Computed values

gaseous PH2(NHtBu), name: (tert-butylamino)phosphine by ωB97X-D3(BJ) => zero-point vibrational energy 4.300 eV
gaseous W(CO)4⁻, doublet, anion of: tetracarbonyltungsten by ωB97X-D3(BJ) => zero-point vibrational energy 0.878 eV
gaseous TiF3, name: titanium trifluoride by ωB97X-D3(BJ) => zero-point vibrational energy 0.164 eV
gaseous GaCl2(OSiMe3), name: dichloro(trimethylsiloxo)gallium by ωB97X-D3(BJ) => zero-point vibrational energy 3.236 eV
gaseous SiOFBr⁺, doublet, cation of: bromofluorooxosilicon by ωB97X-D3(BJ) => zero-point vibrational energy 0.203 eV
gaseous AlMe(NHMe)⁺, singlet, cation of: methyl(methylamido)aluminium by ωB97X-D3(BJ) => zero-point vibrational energy 2.473 eV
gaseous Al(tBu)2⁻, singlet, anion of: bis(tert-butyl)aluminium by ωB97X-D3(BJ) => zero-point vibrational energy 6.530 eV
gaseous Ta(NMe2)⁺, quartet, cation of: (dimethylamido)tantalum by ωB97X-D3(BJ) (remark: a ground state's spin is unsure) => zero-point vibrational energy 2.231 eV
gaseous Ru(MeCp)(dmpd), name: (2,4-dimethylpentadienyl)(methylcyclopentadienyl)ruthenium by ωB97X-D3(BJ) => zero-point vibrational energy 7.523 eV
gaseous SnMe(NMe2)2⁺, singlet, cation of: bis(dimethylamido)(methyl)tin by ωB97X-D3(BJ) => zero-point vibrational energy 5.508 eV
gaseous B(tBu)Cl2, name: (tert-butyl)dichloroborane by ωB97X-D3(BJ) => zero-point vibrational energy 3.515 eV
gaseous Ti(tBu)Cl3, name: (tert-butyl)trichlorotitanium by ωB97X-D3(BJ) => zero-point vibrational energy 3.412 eV
gaseous SeOF4⁻, doublet, anion of: tetrafluorooxoselenium by ωB97X-D3(BJ) => zero-point vibrational energy 0.303 eV, smallest harmonic wavenumber 146 cm-1, highest harmonic vibrational frequency 1029 cm-1
gaseous Ge2H6, name: digermane by ωB97X-D3(BJ) => zero-point vibrational energy 1.279 eV, smallest harmonic wavenumber 111 cm-1, highest harmonic vibrational frequency 2186 cm-1
gaseous Mn(CO)5⁻, singlet, anion of: pentacarbonylmanganese by ωB97X-D3(BJ) => zero-point vibrational energy 1.163 eV
gaseous Rh(PF3), name: (trifluorophosphine)rhodium by ωB97X-D3(BJ) => zero-point vibrational energy 0.280 eV, smallest harmonic wavenumber 170 cm-1, highest harmonic vibrational frequency 896 cm-1
gaseous TiH(NHMe)3, name: hydridotris(methylamido)titanium by ωB97X-D3(BJ) => zero-point vibrational energy 4.568 eV
gaseous C2H4⁺, doublet, cation of: ethylene by ωB97X-D3(BJ) => zero-point vibrational energy 1.337 eV, smallest harmonic wavenumber 548 cm-1, highest harmonic vibrational frequency 3242 cm-1
gaseous Hf(NMe2)(OEt), name: (dimethylamido)(ethoxo)hafnium by ωB97X-D3(BJ) => zero-point vibrational energy 4.145 eV
gaseous BiF5, name: bismuth pentafluoride by ωB97X-D3(BJ) => zero-point vibrational energy 0.271 eV, smallest harmonic wavenumber 80 cm-1, highest harmonic vibrational frequency 644 cm-1
gaseous RhBr4, name: rhodium tetrabromide by ωB97X-D3(BJ) => zero-point vibrational energy 0.093 eV, smallest harmonic wavenumber 44 cm-1, highest harmonic vibrational frequency 327 cm-1
gaseous tmeda, name: tetramethylethylenediamine by ωB97X-D3(BJ) => zero-point vibrational energy 6.108 eV
gaseous AuMe(CO)⁻, doublet, anion of: carbonyl(methyl)gold by ωB97X-D3(BJ) => zero-point vibrational energy 1.109 eV, smallest harmonic wavenumber 56 cm-1, highest harmonic vibrational frequency 3061 cm-1
gaseous InCpMe2⁻, doublet, rearranged, anion of: (cyclopentadienyl)dimethylindium by ωB97X-D3(BJ) => zero-point vibrational energy 4.130 eV
gaseous Ni(C2H4), name: (ethylene)nickel by ωB97X-D3(BJ) => zero-point vibrational energy 1.438 eV, smallest harmonic wavenumber 495 cm-1, highest harmonic vibrational frequency 3194 cm-1
gaseous AgCl(PH3)⁺, doublet, cation of: chloro(phosphine)silver by ωB97X-D3(BJ) => zero-point vibrational energy 0.765 eV, smallest harmonic wavenumber 40 cm-1, highest harmonic vibrational frequency 2556 cm-1
gaseous Hf(SiH3)Cl3⁻, doublet, anion of: trichloro(silyl)hafnium by ωB97X-D3(BJ) => zero-point vibrational energy 0.722 eV, smallest harmonic wavenumber 47 cm-1, highest harmonic vibrational frequency 2119 cm-1
gaseous MoCpCl2⁺, triplet, cation of: dichloro(cyclopentadienyl)molybdenum by ωB97X-D3(BJ) => zero-point vibrational energy 2.416 eV
gaseous AlCl3(CO), name: carbonyltrichloroaluminium by ωB97X-D3(BJ) => zero-point vibrational energy 0.337 eV, smallest harmonic wavenumber 59 cm-1, highest harmonic vibrational frequency 2328 cm-1
gaseous SnF3Cl, name: chlorotrifluorotin by ωB97X-D3(BJ) => zero-point vibrational energy 0.202 eV, smallest harmonic wavenumber 125 cm-1, highest harmonic vibrational frequency 682 cm-1
gaseous C2F3⁺, triplet, cation of: trifluorovinyl radical by ωB97X-D3(BJ) (remark: a ground state's spin is unsure) => zero-point vibrational energy 0.493 eV, smallest harmonic wavenumber 224 cm-1, highest harmonic vibrational frequency 1727 cm-1
gaseous Mo(CO)4(N2), name: tetracarbonyl(dinitrogen)molybdenum by ωB97X-D3(BJ) => zero-point vibrational energy 1.131 eV